Calculated properties

Within PBEsol, rhombohedral O₁₂Tl₆W (space group R3̄) (same cell size and shape as Bi₆WO₁₂) is found to have a density of states within about 0.4 eV of the Fermi level of 0.449 states/eV per atom.